{"formula": "AgPt3Sr2Ge4", "sg": "P-4m2", "xc": "DFT (r2SCAN)", "elastic constant C11 [GPa]": 158, "elastic constant C12 [GPa]": 55.8, "elastic constant C13 [GPa]": 86.7, "elastic constant C33 [GPa]": 150, "elastic constant C44 [GPa]": 43.8, "elastic constant C66 [GPa]": 21.9}
{"formula": "sulvanite-type TaCu3S4", "sg": "P-43m", "xc": "DFT (r2SCAN)", "elastic constant C11 [GPa]": 97.5, "elastic constant C12 [GPa]": 14.7, "elastic constant C44 [GPa]": 20.0}
{"formula": "ErCoC", "sg": "P42/mmc", "xc": "DFT (r2SCAN)", "elastic constant C11 [GPa]": 355, "elastic constant C12 [GPa]": 44.0, "elastic constant C13 [GPa]": 71.8, "elastic constant C33 [GPa]": 218, "elastic constant C44 [GPa]": 52.7, "elastic constant C66 [GPa]": 39.0}
{"formula": "K2Te3", "sg": "Pnma", "xc": "r²SCAN+rVV10", "elastic constant C11 [GPa]": 36.7, "elastic constant C12 [GPa]": 9.9, "elastic constant C13 [GPa]": 17.1, "elastic constant C22 [GPa]": 35.4, "elastic constant C23 [GPa]": 9.0, "elastic constant C33 [GPa]": 22.5}
{"formula": "TiZrSi4", "sg": "Amm2", "xc": "DFT (r2SCAN)", "elastic constant C11 [GPa]": 310, "elastic constant C12 [GPa]": 89.0, "elastic constant C13 [GPa]": 65.9, "elastic constant C22 [GPa]": 264, "elastic constant C23 [GPa]": 74.5, "elastic constant C33 [GPa]": 190}
{"formula": "Y5Gd11O24", "sg": "C2", "xc": "DFT (r2SCAN)", "elastic constant C44 [GPa]": 69.0, "elastic constant C55 [GPa]": 50.8, "elastic constant C66 [GPa]": 67.7, "elastic constant C15 [GPa]": 0.1, "elastic constant C25 [GPa]": 0.0, "elastic constant C35 [GPa]": 0.0}
{"formula": "Mg2B2O5", "sg": "P21/c", "xc": "DFT (r2SCAN)", "elastic constant C44 [GPa]": 40.6, "elastic constant C55 [GPa]": 87.5, "elastic constant C66 [GPa]": 58.4, "elastic constant C15 [GPa]": 19.7, "elastic constant C25 [GPa]": -0.8, "elastic constant C35 [GPa]": 17.9}
{"formula": "BiMg2", "sg": "I4/mmm", "xc": "DFT (r2SCAN)", "elastic constant C11 [GPa]": 68.5, "elastic constant C12 [GPa]": 19.8, "elastic constant C13 [GPa]": 36.5, "elastic constant C33 [GPa]": 72.5, "elastic constant C44 [GPa]": 8.1, "elastic constant C66 [GPa]": 26.7}
{"formula": "Ni2(SeO3)(SeO4)", "sg": "Cm", "xc": "r²SCAN+U+rVV10", "remark": "elastically unstable", "elastic constant C44 [GPa]": -6.7, "elastic constant C55 [GPa]": 18.4, "elastic constant C66 [GPa]": 18.2, "elastic constant C15 [GPa]": 1.1, "elastic constant C25 [GPa]": -13.9, "elastic constant C35 [GPa]": -1.8}
{"formula": "La5N4F", "sg": "Immm", "xc": "DFT (r2SCAN)", "elastic constant C44 [GPa]": 51.2, "elastic constant C55 [GPa]": 70.6, "elastic constant C66 [GPa]": 57.4}
{"formula": "monoclinic CoSb2", "sg": "P21/c", "xc": "DFT (r2SCAN)", "elastic constant C44 [GPa]": 69.1, "elastic constant C55 [GPa]": 55.9, "elastic constant C66 [GPa]": 93.2, "elastic constant C15 [GPa]": 12.8, "elastic constant C25 [GPa]": -8.2, "elastic constant C35 [GPa]": -31.9}
{"formula": "MgNi3P4O14", "sg": "P21/c", "xc": "r²SCAN+U", "elastic constant C44 [GPa]": 72.9, "elastic constant C55 [GPa]": 50.8, "elastic constant C66 [GPa]": 63.7, "elastic constant C15 [GPa]": 11.3, "elastic constant C25 [GPa]": 1.0, "elastic constant C35 [GPa]": 7.8}
{"formula": "C18H28FeN14O2Se2", "sg": "P-1", "xc": "r²SCAN+rVV10", "elastic constant C11 [GPa]": 29.9, "elastic constant C12 [GPa]": 11.3, "elastic constant C13 [GPa]": 14.6, "elastic constant C22 [GPa]": 28.8, "elastic constant C23 [GPa]": 9.6, "elastic constant C33 [GPa]": 32.6}
{"formula": "TiCu3O4", "sg": "P2/m", "xc": "r²SCAN+U", "elastic constant C44 [GPa]": 21.0, "elastic constant C55 [GPa]": 25.4, "elastic constant C66 [GPa]": 37.9, "elastic constant C15 [GPa]": 3.7, "elastic constant C25 [GPa]": -9.3, "elastic constant C35 [GPa]": -44.2}
{"formula": "CaMnGe2O6", "sg": "C2/c", "xc": "r²SCAN+U", "elastic constant C46 [GPa]": 2.4}
{"formula": "Ni4Co2La3", "sg": "C2/m", "xc": "DFT (r2SCAN)", "elastic constant C11 [GPa]": 117, "elastic constant C12 [GPa]": 63.9, "elastic constant C13 [GPa]": 66.8, "elastic constant C22 [GPa]": 155, "elastic constant C23 [GPa]": 69.4, "elastic constant C33 [GPa]": 119}
{"formula": "Fe2MnGe", "sg": "P4/mmm", "xc": "DFT (r2SCAN)", "elastic constant C11 [GPa]": 228, "elastic constant C12 [GPa]": 155, "elastic constant C13 [GPa]": 126, "elastic constant C33 [GPa]": 231, "elastic constant C44 [GPa]": 102, "elastic constant C66 [GPa]": 143}
{"formula": "RuV2N", "sg": "R3m", "xc": "DFT (r2SCAN)", "elastic constant C11 [GPa]": 501, "elastic constant C12 [GPa]": 164, "elastic constant C13 [GPa]": 184, "elastic constant C33 [GPa]": 531, "elastic constant C44 [GPa]": 92.7, "elastic constant C14 [GPa]": -1.4}
{"formula": "Cd(H2PO3)2·H2O", "sg": "P-1", "xc": "r²SCAN+rVV10", "elastic constant C44 [GPa]": 16.6, "elastic constant C55 [GPa]": 15.8, "elastic constant C66 [GPa]": 12.4, "elastic constant C14 [GPa]": -1.9, "elastic constant C15 [GPa]": -8.1, "elastic constant C16 [GPa]": 11.5}
{"formula": "Rh2Y2Si3", "sg": "Cmcm", "xc": "DFT (r2SCAN)", "elastic constant C11 [GPa]": 194, "elastic constant C12 [GPa]": 96.4, "elastic constant C13 [GPa]": 96.4, "elastic constant C22 [GPa]": 270, "elastic constant C23 [GPa]": 76.8, "elastic constant C33 [GPa]": 240}
{"formula": "InAl2CrS6", "sg": "C2/c", "xc": "DFT (r2SCAN)", "elastic constant C46 [GPa]": 11.0}
{"formula": "Ca3Si8P14", "sg": "P21/c", "xc": "DFT (r2SCAN)", "elastic constant C44 [GPa]": 49.5, "elastic constant C55 [GPa]": 29.8, "elastic constant C66 [GPa]": 36.4, "elastic constant C15 [GPa]": -2.0, "elastic constant C25 [GPa]": -6.1, "elastic constant C35 [GPa]": -1.7}
{"formula": "HfAg2TeO6", "sg": "R3", "xc": "DFT (r2SCAN)", "remark": "elastically unstable", "elastic constant C11 [GPa]": 196, "elastic constant C12 [GPa]": 125, "elastic constant C13 [GPa]": 65.0, "elastic constant C33 [GPa]": 93.4, "elastic constant C44 [GPa]": -3.0, "elastic constant C14 [GPa]": 2.9}
{"formula": "K2PdP2", "sg": "Cmcm", "xc": "r²SCAN+rVV10", "elastic constant C44 [GPa]": 21.3, "elastic constant C55 [GPa]": 8.2, "elastic constant C66 [GPa]": 19.5}
{"formula": "SnPdCa2", "sg": "Amm2", "xc": "DFT (r2SCAN)", "elastic constant C44 [GPa]": 21.3, "elastic constant C55 [GPa]": 14.6, "elastic constant C66 [GPa]": 18.7}
{"formula": "NASICON-type Zr2Na4Ge3O12", "xc": "DFT (r2SCAN)", "elastic constant C11 [GPa]": 192, "elastic constant C12 [GPa]": 80.8, "elastic constant C13 [GPa]": 56.9, "elastic constant C33 [GPa]": 112, "elastic constant C44 [GPa]": 51.1, "elastic constant C14 [GPa]": -4.5}
{"formula": "IrPr2LiO6", "sg": "P21/c", "xc": "DFT (r2SCAN)", "elastic constant C11 [GPa]": 185, "elastic constant C12 [GPa]": 92.0, "elastic constant C13 [GPa]": 91.1, "elastic constant C22 [GPa]": 128, "elastic constant C23 [GPa]": 91.0, "elastic constant C33 [GPa]": 218}
{"formula": "LiB13C2", "sg": "Imma", "xc": "DFT (r2SCAN)", "elastic constant C11 [GPa]": 505, "elastic constant C12 [GPa]": 51.6, "elastic constant C13 [GPa]": 104, "elastic constant C22 [GPa]": 472, "elastic constant C23 [GPa]": 48.1, "elastic constant C33 [GPa]": 480}
{"formula": "Y2SnGe", "sg": "P21/m", "xc": "DFT (r2SCAN)", "elastic constant C44 [GPa]": 77.8, "elastic constant C55 [GPa]": 49.9, "elastic constant C66 [GPa]": 35.4, "elastic constant C15 [GPa]": -14.4, "elastic constant C25 [GPa]": 16.0, "elastic constant C35 [GPa]": 5.1}
{"formula": "IrNi", "sg": "Pmmn", "xc": "DFT (r2SCAN)", "elastic constant C44 [GPa]": 76.5, "elastic constant C55 [GPa]": 143, "elastic constant C66 [GPa]": 104}
{"formula": "Zn2MnP2O8", "sg": "P-1", "xc": "r²SCAN+U", "elastic constant C24 [GPa]": -5.1, "elastic constant C25 [GPa]": 6.3, "elastic constant C26 [GPa]": -2.1, "elastic constant C34 [GPa]": 10.5, "elastic constant C35 [GPa]": 14.5, "elastic constant C36 [GPa]": -0.7}
{"formula": "Sb3Te", "sg": "R-3m", "xc": "r²SCAN+rVV10", "elastic constant C11 [GPa]": 86.8, "elastic constant C12 [GPa]": 39.1, "elastic constant C13 [GPa]": 55.2, "elastic constant C33 [GPa]": 72.2, "elastic constant C44 [GPa]": 38.6, "elastic constant C14 [GPa]": 22.1}